When benzaldehyde adsorbed on methylated amorphous SiO₂ with 2.8 Si-CH₃/nm² and 1.4 OH/nm² (model of SiOCH) (surface cell area 1.45 nm²) is calculated with rev-vdW-DF2//r2SCAN+rVV10 (remark: not checked against measurements; a lower, reacted state exists; one patch of a glass that a learned potential made; the slab may have a lower form), the adsorption energy for molecular (undissociated) adsorption, negative if favourable is -0.78 eV.
When (cyclopentadienyl)tris(dimethylamido)hafnium adsorbed on a full inhibitor layer of ethanethiol (bound by EtSH → C2H5S* + ½ H2; 6.1 per nm²), less one molecule per cell, on bare W(110) surface (surface cell area 1.48 nm²) is calculated with rev-vdW-DF2//r2SCAN+rVV10 (remark: not checked against measurements), the adsorption energy for molecular (undissociated) adsorption, negative if favourable is -0.34 eV.
We ran rev-vdW-DF2//r2SCAN+rVV10 on tetrakis(dimethylamido)hafnium adsorbed on a full inhibitor layer of bis(dimethylamino)dimethylsilane (bound by SiMe2(NMe2)2 → SiC6H17N2* + ½ H2; 2.0 per nm²) on bare Mo(110) surface (surface cell area 1.54 nm²) (remark: not checked against measurements) and found that its adsorption energy for molecular (undissociated) adsorption, negative if favourable is -0.56 eV.
When pyridine adsorbed on amorphous HfO2 with 6.7 OH per nm² (1.19 nm² cell) is calculated with optB88-vdW//r2SCAN+rVV10 (remark: not checked against measurements; one patch of a glass that a learned potential made), the adsorption energy for molecular (undissociated) adsorption, negative if favourable is -1.40 eV.
When tricarbonyl(1,3-cyclohexadiene)ruthenium adsorbed on a full inhibitor layer of ethanol (bound by EtOH → C2H5O* + ½ H2; 5.7 per nm²) on bare Ru(0001) surface (surface cell area 1.57 nm²) is calculated with rev-vdW-DF2//r2SCAN+rVV10 (remark: not checked against measurements; it binds more strongly between the inhibitors), the adsorption energy for molecular (undissociated) adsorption, negative if favourable is -0.40 eV.
When methoxo(methyl)bis(methylcyclopentadienyl)hafnium adsorbed on a full inhibitor layer of acetic acid (bound by AcOH → C2H3O2* + ½ H2; 6.7 per nm²) on bare Cu(111) surface (surface cell area 1.48 nm²) is calculated with rev-vdW-DF2//r2SCAN+rVV10 (remark: not checked against measurements), the adsorption energy for molecular (undissociated) adsorption, negative if favourable is -0.52 eV.
When MoOCl4 adsorbed on a full inhibitor layer of acetylacetone (enol) (bound by Hacac + OH* → C5H7O2* + H2O; 3.6 per nm²), less one molecule per cell, on amorphous Al₂O₃ film surface with an areal OH density of 7.2/nm² (surface cell area 1.11 nm²) is calculated with optB88-vdW//r2SCAN+rVV10 (remark: not checked against measurements; a better pose may have been missed; one patch of a glass that a learned potential made; the slab has a lower form), the adsorption energy for molecular (undissociated) adsorption, negative if favourable is -0.93 eV.
When tricarbonyl(trimethylenemethane)ruthenium adsorbed on a full inhibitor layer of acetylacetone (enol) (bound by Hacac → C5H7O2* + ½ H2; 3.4 per nm²) on bare TiN(100) (1.78 nm² cell) is calculated with r2SCAN+rVV10 (remark: not checked against measurements; its electronic state is in doubt), the adsorption energy for molecular (undissociated) adsorption, negative if favourable is -0.46 eV.
We ran rev-vdW-DF2//r2SCAN+rVV10 on tricarbonyl(trimethylenemethane)ruthenium adsorbed on a full inhibitor layer of hexafluoroacetylacetone (enol) (bound by Hhfac + NH2* → C5HO2F6* + NH3; 1.7 per nm²), less one molecule per cell, on a-Si₃N₄ with 4.3 NH₂/nm² and 4.3 NH/nm² (surface cell area 1.16 nm²) (remark: not checked against measurements; one patch of a glass that a learned potential made; the slab has a lower form) and found that its adsorption energy for molecular (undissociated) adsorption, negative if favourable is -0.66 eV.
We ran HSE06-D3(BJ)//r2SCAN+rVV10 on MoCl5 adsorbed on a full inhibitor layer of bis(dimethylamino)dimethylsilane (bound by SiMe2(NMe2)2 + H* → SiC4H12N* + C2H7N; 2.3 per nm²), less one molecule per cell, on monoclinic ZrO₂(1̄11), hydroxylated (4.5 bridging OH per nm²) (surface cell area 1.33 nm²) (remark: not checked against measurements; includes a rearrangement of the surface) and found that its adsorption energy for molecular (undissociated) adsorption, negative if favourable is -4.09 eV.
We ran r2SCAN+rVV10 on Hf(NO3)4 adsorbed on bare C54-TiSi2(001) (1.57 nm² cell) (remark: not checked against measurements; a lower, reacted state exists; a structure isn't fully relaxed; includes a rearrangement of the surface; the slab has a lower form) and found that its adsorption energy for molecular (undissociated) adsorption, negative if favourable is -3.87 eV.